Compound, Symmetry, Method, Result
BiRhCl6, C2, r2SCAN+rVV10, mean Bader charge (Bi) 1.75 e; mean Bader charge (Rh) 1.01 e; mean Bader charge (Cl) -0.46 e
C₇H₁₀Al₃FNO₁₂P₃, "P1̄, triclinic", r2SCAN+rVV10, mean Bader charge (F) -0.91 e
Ag2Sc2NpSe6, C2/m, r2SCAN+rVV10, mean Bader charge (Ag) 0.40 e; mean Bader charge (Sc) 1.80 e; mean Bader charge (Np) 1.87 e; mean Bader charge (Se) -1.04 e
intermetallic MgNbPtCu, "F4̄3m, cubic", r2SCAN, mean Bader charge (Mg) 1.60 e; mean Bader charge (Nb) 1.21 e; mean Bader charge (Pt) -2.17 e; mean Bader charge (Cu) -0.64 e
intermetallic TbNiAl₄, "Cmcm, orthorhombic", r2SCAN, mean Bader charge (Tb) 1.35 e; mean Bader charge (Ni) -3.69 e; mean Bader charge (Al) 0.58 e
YCo2NiGa4, R-3m, r2SCAN, mean Bader charge (Y) 1.65 e; mean Bader charge (Co) -0.38 e; mean Bader charge (Ni) -0.38 e; mean Bader charge (Ga) -0.13 e
CeReH9, P63/mmc, r2SCAN, mean Bader charge (Ce) 1.82 e; mean Bader charge (Re) 1.19 e; mean Bader charge (H) -0.33 e
Ca₂Ir₄Ge₃As, "P4̄m2, tetragonal", r2SCAN, mean Bader charge (Ca) 1.45 e; mean Bader charge (Ir) -0.99 e; mean Bader charge (Ge) 0.36 e; mean Bader charge (As) 0.01 e
intermetallic VRhAl₂, "P4/mmm, tetragonal", r2SCAN, mean Bader charge (V) 0.13 e; mean Bader charge (Rh) -2.49 e; mean Bader charge (Al) 1.18 e
intermetallic Pu₅Ir₃, "I4/mcm, tetragonal", r2SCAN, mean Bader charge (Pu) 1.04 e; mean Bader charge (Ir) -1.74 e
intermetallic In₅Sn₆, "C2/m, monoclinic", r2SCAN, mean Bader charge (In) 0.14 e; mean Bader charge (Sn) -0.12 e
Cs₂NaLi₃As₂ (cesium sodium lithium arsenide), "Pm, monoclinic", r2SCAN+rVV10, mean Bader charge (Cs) 0.65 e; mean Bader charge (Na) 0.76 e; mean Bader charge (Li) 0.85 e; mean Bader charge (As) -2.31 e
CsAgO2, Cmcm, r2SCAN, mean Bader charge (Cs) 0.87 e; mean Bader charge (Ag) 1.09 e; mean Bader charge (O) -0.98 e
HfNiAl2, P4/mmm, r2SCAN, mean Bader charge (Hf) 0.60 e; mean Bader charge (Ni) -2.02 e; mean Bader charge (Al) 0.71 e
intermetallic La₂Pt₄ZnGa₃, "P4̄m2, tetragonal", r2SCAN, mean Bader charge (La) 1.67 e; mean Bader charge (Pt) -1.23 e; mean Bader charge (Zn) 0.32 e; mean Bader charge (Ga) 0.42 e
LiGeN, "P6₃mc, hexagonal", r2SCAN+rVV10, mean Bader charge (Li) 0.89 e; mean Bader charge (Ge) 0.86 e; mean Bader charge (N) -1.74 e
Sc₅O₅N, "C2/m, monoclinic", r2SCAN, mean Bader charge (Sc) 1.86 e; mean Bader charge (O) -1.46 e; mean Bader charge (N) -1.99 e
intermetallic Ga₂Sn₂Bi, "P4/mbm, tetragonal", r2SCAN+rVV10, mean Bader charge (Ga) 0.03 e; mean Bader charge (Sn) -0.02 e; mean Bader charge (Bi) -0.02 e
AuRhBr₄ (gold rhodium bromide), "C2/c, monoclinic", r2SCAN+rVV10, mean Bader charge (Au) 0.24 e; mean Bader charge (Rh) 0.70 e; mean Bader charge (Br) -0.23 e
Sr₃Ir₂Sb₄ (strontium iridium antimonide), "C2/m, monoclinic", r2SCAN+rVV10, mean Bader charge (Sr) 1.37 e; mean Bader charge (Ir) -1.04 e; mean Bader charge (Sb) -0.51 e
RbSrAs, P4/nmm, r2SCAN+rVV10, mean Bader charge (Rb) 0.73 e; mean Bader charge (Sr) 1.34 e; mean Bader charge (As) -2.07 e
SnMoF5, C2/c, r2SCAN+U, mean Bader charge (Sn) 1.66 e; mean Bader charge (Mo) 2.20 e; mean Bader charge (F) -0.77 e
HfTiZn2In, Amm2, r2SCAN, mean Bader charge (Hf) 1.10 e; mean Bader charge (Ti) 1.08 e; mean Bader charge (Zn) -0.71 e; mean Bader charge (In) -0.77 e
intermetallic Ti₄CrAl₃, "P4/mmm, tetragonal", r2SCAN, mean Bader charge (Ti) 0.85 e; mean Bader charge (Cr) -0.99 e; mean Bader charge (Al) -0.80 e